Calculated properties

trigonal TaSnSe4 [#164], (0001)-plane biaxial strain: +3%
functional: optB88-vdW
electronic density of states near the Fermi level (within about 0.2 eV): 0.459 states/eV per atom
E_strain: 18.34 meV atom⁻¹
mean biaxial stress (tension positive): 3.569 GPa

orthorhombic Ni2PdIn3 [#65], (001)-plane biaxial strain: +1%
functional: DFT-PBEsol
electronic density of states near the Fermi level (within about 0.2 eV): 0.511 states/eV per atom
E_strain: 2.727 meV atom⁻¹
mean biaxial stress (tension positive): 2.361 GPa

tetragonal TaIrCo2 [#123], under 10 GPa
functional: LDA (VWN)
electronic density of states near the Fermi level (within about 0.2 eV): 0.779 states/eV per atom
average Fermi velocity: 3.292 10⁵ m/s

monoclinic Ca2HfRuO6 [#12]
functional: DFT-PBEsol
electronic density of states near the Fermi level (within about 0.2 eV): 0.297 states/eV per atom
degree of spin polarisation around EF: -98.84 %
maximum spin magnetic moment on a single atom: 1.389 μ_B